{"formula": "HfO₄W(110)", "sg": "I4₁md", "case": "4.8 Å film", "xc": "WC", "remark": "doubtful: the gap is so narrow that the bands may be crossed or inverted", "calculated band gap [eV]": 0.02}
{"formula": "VCr", "sg": "Imma", "case": "(110) surface, 3.5 Å film", "xc": "r2SCAN", "remark": "doubtful", "calculated band gap [eV]": 0.00}